Calculated properties

Pd4Cu3Bi in P4/mmm by r2SCAN → per-atom electron population of the occupied Bi(6p) states 3.2, centroid of the occupied Bi 6p PDOS (E_F = 0) -4.56 eV
AuCl6Cs2Cu in I4/mmm, #139 by r²SCAN+rVV10 → average electron effective mass 0.33 mₑ
AgS2Ti in P6_3/mmc, #194 by r2SCAN → average QTAIM atomic volume of Ag 23.3 Å³, average QTAIM atomic volume of Ti 9.0 Å³, average QTAIM atomic volume of S 22.3 Å³
garnet-type Cr2Ge3Mn3O12 by r²SCAN+U → V_zz(Mn) -2.70 ×10²¹ V/m², Mn-site field-gradient asymmetry parameter 0.47, absolute value of the nuclear quadrupole coupling constant of manganese 21.6 MHz, highest ν_NQR(Mn) 6.22 MHz, V_zz(Cr) -0.139 ×10²¹ V/m², Cr-site field-gradient asymmetry parameter 0.00
K2S5 in P212121 by r²SCAN+rVV10 → stiffness matrix element C11 29.6 GPa, stiffness matrix element C12 11.5 GPa, stiffness matrix element C13 11.0 GPa, stiffness matrix element C22 38.9 GPa, stiffness matrix element C23 11.8 GPa, stiffness matrix element C33 27.8 GPa
C17H16Br2N2 in P2_1, #4 by r²SCAN+rVV10 shifted to the HSE06 gap → direct-transition absorption onset at α = 1 × 10⁴ cm⁻¹ 4.31 eV, calculated offset of the absorption onset above the band gap 0.01 eV, direct-transition absorption onset at α = 10 × 10⁴ cm⁻¹ 4.87 eV, 589 nm absorption coefficient due to k-conserving transitions 0.00 per μm, limiting efficiency of a 0.5-micrometre-thick solar cell based on the direct absorption spectrum 0.0 %
CuO6RuSr in C2, #5 by r²SCAN+U → V_zz(Sr) 4.25 ×10²¹ V/m², Sr-site field-gradient asymmetry parameter 0.51, absolute value of the nuclear quadrupole coupling constant of strontium 31.3 MHz, highest ν_NQR(Sr) 5.11 MHz, V_zz(Cu) -14.6 ×10²¹ V/m², Cu-site field-gradient asymmetry parameter 0.22
AsSbU in P4/nmm, #129 by r2SCAN → interband ε_2 at 3 eV 13, interband ε_2 at 5 eV 10
CaMn4O12Y3 in Pm, #6 by r²SCAN+U → stiffness matrix element C11 288 GPa, stiffness matrix element C12 137 GPa, stiffness matrix element C13 127 GPa, stiffness matrix element C22 275 GPa, stiffness matrix element C23 144 GPa, stiffness matrix element C33 246 GPa
K2O21S6Sn in P-3, #147 by r2SCAN → ΔE_hull 0.0 meV per atom, cohesive energy per atom 4.26 eV per atom, calculated density 2.63 g/cm3, formation energy per atom including spin-orbit coupling -1.517 eV per atom
In3Zr2 in Fdd2, #43 by r2SCAN → atomic volume 22.3 Å^3/atom
AsSc4Se2Si in P2/m, #10 by r2SCAN → free-carrier plasma energy without interband screening 3.73 eV, lowest bare plasma energy over all polarisations 3.56 eV, lowest plasmon energy ħω_pl 17.70 eV, opaque-surface solar absorptance α_sol 59 %, visible light transmittance of a 10 nm film 38 %, hyperbolic spectral bandwidth Δ(ħω) 0.00 eV